First-principles data

| Compound | Functional | Remark | E<sub>m</sub>(Co_Cu–V_Cu) [eV] |
|---|---|---|---|
| Co lattice diffusion in face-centred cubic Cu | RPBE | the same calculation in r2SCAN missed its lab check | 0.85 |